{"formula": "(001) triclinic Ba2PN3 surface", "sg": "P-1, No. 2", "case": "film 12.5 angstroms in thickness", "xc": "HSE", "ionization potential [eV]": 3.72}
{"formula": "orthorhombic ordered Hf0.5Ti0.5GeO4", "sg": "Imm2, No. 44", "case": "neutral H interstitial defect, pure-element reservoirs, 24-atom supercell", "xc": "MACE-MPA-0 (machine-learned potential)", "ΔEf [eV]": -0.45}
{"formula": "monoclinic Ga4Zn5Ca2Sr", "sg": "C2, No. 5", "xc": "WC", "mean density of states in a window of roughly ±0.4 eV centred on EF [states/eV per atom]": 0.367}
{"formula": "cubic IrMoNbZr", "sg": "F-43m, No. 216", "case": "neutral missing Mo atom, 32-atom supercell", "xc": "GGA-PBEsol", "mean density of states in a window of roughly ±0.4 eV centred on EF [states/eV per atom]": 0.503}
{"formula": "orthorhombic Ag2Mg5Ca", "sg": "Immm, No. 71", "xc": "HSE", "computed electronic band gap [eV]": 0.00}
{"formula": "(010) monoclinic Nb2TaSc3C6 surface", "sg": "C2/m, No. 12", "case": "film 4.8 angstroms in thickness", "xc": "PET-MAD-S 1.6 (machine-learned potential)", "surface energy γ [J/m2]": 3.29}
{"formula": "(100) orthorhombic Hg2MgS3 surface", "sg": "Cmc21, No. 36", "case": "film 18.4 angstroms in thickness", "xc": "GGA-PBEsol", "computed electronic band gap [eV]": 1.15}
{"formula": "trigonal Li2TeF6", "sg": "P312, No. 149", "xc": "GGA-PBEsol", "ΔHf [eV atom⁻¹]": -2.45}
{"formula": "Y3Te2Se", "sg": "I4/mmm", "case": "(110) surface, 8.9 Å film", "xc": "HISS", "mean density of states in a window of roughly ±0.2 eV centred on EF [states/eV per atom]": 0.447}
{"formula": "(010) orthorhombic Mo4WNb surface", "sg": "Cmm2, No. 35", "case": "film 4.5 angstroms in thickness", "xc": "GGA-PBEsol", "computed electronic band gap [eV]": 0.00}
{"formula": "(11-20) hexagonal ordered Mg2PtIn0.5Al0.5 surface", "sg": "P-6m2, No. 187", "case": "film 4.5 angstroms in thickness", "xc": "HSE", "remark": "doubtful: it includes the strain energy of another functional's geometry", "surface energy γ [J/m2]": 1.02}
{"formula": "cubic ZnNi12Ge3", "sg": "Im-3m, No. 229", "xc": "BEEF-vdW", "remark": "doubtful: it includes the strain energy of another functional's geometry", "ΔHf [eV atom⁻¹]": -0.21}
{"formula": "Sn2GeSi2", "sg": "C2/m", "case": "(110) surface, 8.2 Å film, hydrogen-capped", "xc": "LDA", "remark": "doubtful: it includes the strain energy of another functional's geometry", "surface formation energy with respect to the bulk and H2 molecules [J/m2]": 0.130}
{"formula": "(110) tetragonal AuY2Mg surface", "sg": "P4/mmm, No. 123", "case": "film 5.2 angstroms in thickness", "xc": "GGA-PBEsol", "mean density of states in a window of roughly ±0.2 eV centred on EF [states/eV per atom]": 1.240}
{"formula": "(110) tetragonal PdPt4Fe5 surface", "sg": "P4/mmm, No. 123", "case": "film 7.6 angstroms in thickness", "xc": "LDA", "remark": "doubtful: it includes the strain energy of another functional's geometry", "surface energy γ [J/m2]": 2.93}
{"formula": "monoclinic InAt3", "sg": "C2/m, No. 12", "case": "free-standing 2D crystal, 2 layers thick", "xc": "LDA", "computed electronic band gap [eV]": 1.18}